- Sr2IrNi in R3m: optB86b-vdW mean density of states in a window of roughly ±0.2 eV centred on EF 1.339 states/eV per atom, average Fermi velocity 2.112 10⁵ m/s
- H4GeNCl3 in R3: r2SCAN+rVV10 volume per atom 17.2 Å3/atom